DFT results

When Zn on Pb's site in rock-salt PbSe (space group Fm-3m) is calculated with HSE, the nearest-neighbour Zn–Se distance, charge state 0 is 2.53 Å and the Zn off-site displacement, q = 0 is 0.65 Å.